Computed values

According to r2SCAN ΔSCF on r2SCAN+rVV10 geometries, an O atom (bonded to C, and to Ga of the surface) of intact adsorbed CO2 on OH-terminated amorphous InGaZnO₄ (6.9 OH nm⁻²) (adsorption density 0.86 nm⁻²) (remark: not checked against measurements; one small patch, and a learned potential made the glass; the surface is metastable, as it has a lower form; at best metastable, as a reacted form is lower; a bond of the surface opens) has a core-level O 1s binding-energy shift (relative to O bonded to C in gaseous CO2) of -4.69 eV, an initial-state part of the O 1s shift (relative to O bonded to C in gaseous CO2) of -2.28 eV and a final-state (screening) part of the O 1s shift (relative to O bonded to C in gaseous CO2) of -2.41 eV.